DFT results

According to the study of a defect (r2SCAN+rVV10, against HSE06's band edges), interstitial H in B14As3P11 (P-4m2) has a defect's formation energy in mid-gap, under the growth that favours it of 3.31 eV.